Crystal & Symmetry & Case & Theory & Remark & Result \\
\hline
ScHf$_2$Fe$_9$ & #166 & -4.5% strain applied along the [0001] axis & vdW-DF2 & - & magnetic moment 0.89 μB per atom \\
SrPdSb$_2$O$_6$ & #146 & - & PBEsol & - & volume 14.5 Å³ per atom \\
AuPbSeF & #129 & - & PBEsol & - & formation energy -0.90 eV per atom \\
VCu3 & P63/mmc & - & HSE06 & - & density of states within about 0.2 eV of the Fermi level 0.442 states/eV per atom; largest spin moment on one atom 2.715 μB \\
Mn$_2$Ru$_3$Pt$_2$Ni$_3$ & #123 & - & r2SCAN & doubtful & transverse speed of sound in a polycrystal 2.926 km/s; elastic Debye temperature 411.2 K \\
corundum-type In2O3 & R-3c & - & GLLB-SC & doubtful & hole mass (harmonic mean over directions) 1.564 m_e \\
Mn4ZrFe5 & P4/mmm & at 6 GPa & r2SCAN & - & lattice constant a 2.853 Å; lattice constant c 15.09 Å; density 7.978 g/cm³; mean distance to the nearest neighbour 2.465 Å; mean distance from the Mn site to its 8 nearest neighbours 2.456 Å \\
C$_{14}$H$_{16}$Cu$_2$N$_8$S$_4$ & #2 & external pressure of 1 GPa & MN15 & - & magnetic moment 0.05 μB per atom \\
CaScSn6 & P4/mmm & - & PET-OMat-S (machine-learned potential) & - & elastic constant C44 17.66 GPa; Poisson's ratio (Hill average) 0.359; longitudinal speed of sound in a polycrystal 3.273 km/s; transverse speed of sound in a polycrystal 1.537 km/s; elastic Debye temperature 173.8 K \\
RbNa$_2$MnO$_4$ & #82 & keeping the RbNa$_2$ReO$_4$ lattice & r2SCAN & doubtful & hole mass (harmonic mean over directions) 4.078 m_e \\
TaMoS$_2$Se$_2$ & - & isolated sheet, +4% uniaxial strain along the shortest lattice vector & WC & - & density of states within about 0.2 eV of the Fermi level 0.502 states/eV per atom \\
Ti$_2$P$_2$O$_9$ & #14 & +0.8% strain applied along the [010] axis & LDA & doubtful & electron effective mass 4.59 electron masses \\
C4H6N4O3S2 & P-1 & - & r2SCAN+D3(BJ) & doubtful & hole mass (harmonic mean over directions) 6.069 m_e \\
B$_8$AsP$_3$Sb$_4$ & #5 & - & HSE06 & - & calculated smallest direct gap 1.587 eV \\
Fe$_2$CoAlC & #123 & external pressure of 1.5 GPa & PBEsol & - & density of states within about 0.2 eV of the Fermi level 0.927 states/eV per atom; spin polarisation near the Fermi level -34.30 %; largest spin moment on one atom 0.853 μB; magnetocrystalline anisotropy (positive for an easy axis) -0.027 meV/atom; magnetocrystalline anisotropy per volume (positive for an easy axis) -0.424 MJ/m³; orbital moment of the most magnetic element 0.011 μB \\
InAl$_3$STe$_5$ & #8 & - & BEEF-vdW & - & volume 32.6 Å³ per atom \\
C$_5$H$_8$S$_3$ & #15 & - & r2SCAN+D3(BJ) & - & volume 11.7 Å³ per atom \\
C$_3$H$_3$BrN$_2$O$_3$ & #11 & - & r2SCAN+rVV10 & - & volume 11.4 Å³ per atom \\
Cd2SO4 & P2/c & - & HSEsol & - & calculated smallest direct gap 3.454 eV \\
CuC$_2$N$_3$ & #62 & -1% (001) biaxial strain & PBEsol & doubtful & electron effective mass 0.70 electron masses \\
Hf2SnV2Te10 & P-3m1 & - & PBEsol & doubtful: it includes the strain energy of another functional's geometry & formation energy -0.54 eV per atom \\
LiCa$_2$RuO$_6$ & #87 & +0.8% strain applied along the [110] axis & PBEsol & - & density of states within about 0.2 eV of the Fermi level 0.455 states/eV per atom; spin polarisation near the Fermi level 40.61 %; largest spin moment on one atom 0.375 μB; energy relative to the unstrained cell 0.264 meV/atom; uniaxial stress, positive in tension 0.917 GPa \\
MgZrPd$_2$ & #194 & - & HSE03 & - & density of states within about 0.2 eV of the Fermi level 0.539 states/eV per atom; energy relative to the Fm-3m structure 43.11 meV/atom \\
PuGe$_3$ & #221 & - & HISS & not the ground state & calculated band gap 0.00 eV \\